Simulation summary

Calculations on In6Al3GaP10 [C2] with DFT (LDA) (remark: doubtful: it includes the strain energy of another functional's geometry) yield an energy relative to the composition-weighted average of In3Ga2P5 and In3Al2P5 in their I-4m2 forms of 0.707 meV atom⁻¹.